Calculated properties

When an O atom (bonded to 3 Ga; to 2 Ga without the defect; 2.83 Å from the defect) at an O vacancy with one H 3.6 Å away (charge -1; as H on metal; the missing O was bonded to 1 Ga and 3 Zn; the metals nearest to the vacant site are Zn at 1.2 Å, Ga at 1.6 Å, Zn at 2.4 Å, Ga at 3.0 Å and Ga at 3.5 Å) in a-InGaZnO (In:Ga:Zn = 1:3:2) is calculated with r2SCAN meta-GGA (remark: not checked against measurements; a learned potential made the glass; metals trap two of the electrons, and in HSE06 such forms are almost never as stable as charge +1; without the cell's charged background, about 0.2 eV higher per unit of positive charge; with the core hole its sign may differ), the initial-state oxygen 1s core-electron binding energy minus its mean value in the film without defects is -0.47 eV and the initial-state contribution to the O 1s binding energy shift, referenced to the same atom with no defect present is 0.25 eV.